{"compound": "Si", "space_group": "Fd-3m", "system": "Mn on Si's site at the 90° Shockley partial, Burgers vector 1/6⟨112⟩, line along ⟨110⟩, glide plane (111), core structure: glide set, with the single-period reconstruction, one defect per 15.4 Å of line", "method": "DFT (r2SCAN)", "distance between Mn and its closest neighboring atom at the core, charge 0 [Å]": 2.41, "net atomic charge of Mn at the dislocation core from Löwdin population analysis, charge state 0 [e]": 0.86, "Hirshfeld μ(Mn), core site, charge state 0 [μB]": 3.46, "distance of the lowest-energy site from the dislocation core centre, charge state 0 [Å]": 0.9, "excess Voronoi volume, in the undecorated dislocation core, of the lowest-energy site for defect charge 0 [%]": -1.2}